Formula & Space group & Functional & Width of the hyperbolic frequency range [eV] & Mean imaginary part of the interband dielectric function from 800 to 2500 nm \\
\hline
NbNi5Zn4 & P4/mmm & r2SCAN meta-GGA & 0.00 & 40 \\
Ca$_2$InGa & P4/mmm & r2SCAN meta-GGA & 0.00 & 17 \\